Computed values

According to r2SCAN on HSE06 geometries, interstitial H next to interstitial O in beta-Si3N4 [P63/m] (charge 0, spin 1/2, about C1 symmetry, nucleus: N with 3 Si at 1.75 to 1.77 Å, 2.16 Å from the atom with the most spin) (remark: this charge is never the stable one) has a ¹⁴N nuclear quadrupole coupling constant of -0.54 MHz and a Voronoi atomic spin population ρ of 0.324 electrons.